Simulation summary

HSE predicts that Mg4IrPtIn2 (P-6m2, hexagonal) has a cell volume per atom of 19 Å^3/atom.
GGA-PBEsol gives WTi2Se6 (P-31m, trigonal) a computed VBM–CBM gap of 0.0 eV.
rVV10 gives SiMnSe4 (C2/m, monoclinic) (-0.5% biaxial strain in the (100) plane) a DOS near EF (about ±0.2 eV) of 0.247 states/eV per atom, a spin polarization P close to the Fermi level of -6.49 %, a maximum local spin moment of 2.838 Bohr magnetons, an elastic strain energy of 0.400 meV atom⁻¹ and a mean in-plane stress σ∥ (positive = tensile) of -0.557 GPa.
HSE predicts that SrBi2TiO6 (R3, rhombohedral) (at 6 GPa) has a computed direct gap Eg,dir of 4.030 eV and a hole conductivity effective mass (directional harmonic mean) of 2.322 m_e.